DFT results

Compound & Symmetry & System & Functional & Remark & Result \\
\hline
ZrGeTeSe3 & Cmc21 & - & HSE06 + spin-orbit coupling & - & S_undoped(600 K) 22 uV/K; S_undoped(900 K) 24 uV/K \\
ScNi4Sn & F-43m & - & DFT-r2SCAN & - & superconducting energy gap 0.028 meV; λL 78 nm; SC coherence length (ξ) 1500 nm; Sommerfeld constant γ including the electron-phonon factor (1 + λ) 12 mJ/(K² mol of formula units); density of states at the Fermi level for both spins 0.60 per eV per atom; unscreened plasma energy ħω_pl 3.0 eV \\
vivianite-type Co3(PO4)2·8H2O & - & - & r²SCAN+U+rVV10 & - & calculated minimum direct energy gap 3.49 eV \\
Sr3PtGa10O20 & C2/m & - & DFT-r2SCAN & - & ωLO,max 848 cm⁻¹ \\
chalcopyrite MgSnSb2 & - & - & r²SCAN+rVV10 & - & mean vibrational wavenumber of the Mg sublattice 226 cm⁻¹; mean vibrational wavenumber of the Sn sublattice 125 cm⁻¹; mean vibrational wavenumber of the Sb sublattice 110 cm⁻¹ \\
Ca2Bi2O5 & P-1 & - & DFT-r2SCAN & - & phonon cutoff frequency 659 cm⁻¹; ωLO,max at Γ 659 cm⁻¹ \\
Mg4MnSe5 & I-4 & - & r²SCAN+rVV10 and HSE06 & - & elastic modulus c11 69.5 GPa; elastic modulus c12 40.2 GPa; elastic modulus c13 45.6 GPa; elastic modulus c33 64.0 GPa; elastic modulus c44 24.3 GPa; elastic modulus c66 18.9 GPa \\
BaSn(OH)6 & P21/c & - & DFT-r2SCAN & - & ωLO,max 3784 cm⁻¹ \\
Rb2P3 & Fmmm & conduction electrons & r²SCAN + spin-orbit coupling & The undoped crystal's own electrons and holes change the coefficient by 10 μV/K or more up to 10¹⁸ per cm³ at 900 K, and the second set's often at heavier doping and lower temperature too. Those values hang on the gap, and on giving electrons and holes the same relaxation time. r2SCAN usually makes a gap too narrow. HSE06 gives these bands a gap of 1.35 eV & thermoelectric power at 300 K and a carrier density of 1e+18 cm⁻³ -451 uV/K; thermoelectric power at 300 K and a carrier density of 1e+19 cm⁻³ -258 uV/K; thermoelectric power at 300 K and a carrier density of 1e+20 cm⁻³ -98 uV/K; thermoelectric power at 300 K and a carrier density of 1e+21 cm⁻³ -49 uV/K \\
SrAu2P4 & Fddd & - & DFT-r2SCAN & - & phonon cutoff frequency 453 cm⁻¹; average phonon wavenumber 205 cm⁻¹; Debye temperature from the mean lattice vibrational frequency 394 K; largest gap in the phonon spectrum 59 cm⁻¹; vibrational energy at 0 K 38.2 meV/atom; cV(298 K) 0.258 kJ/(kg K) \\
BiAsTeSe2 & R3m & at 300 K & r²SCAN+rVV10 & - & frequency at 50% cumulative lattice thermal conductivity for 100 nm grains 37 cm⁻¹; frequency at 90% cumulative lattice thermal conductivity for 100 nm grains 113 cm⁻¹ \\
pyrite-type GeN2 & - & conduction electrons & r²SCAN + spin-orbit coupling & - & thermoelectric power at 600 K and a carrier density of 1e+18 cm⁻³ -687 uV/K; thermoelectric power at 600 K and a carrier density of 1e+19 cm⁻³ -489 uV/K; thermoelectric power at 600 K and a carrier density of 1e+20 cm⁻³ -294 uV/K; thermoelectric power at 600 K and a carrier density of 1e+21 cm⁻³ -123 uV/K \\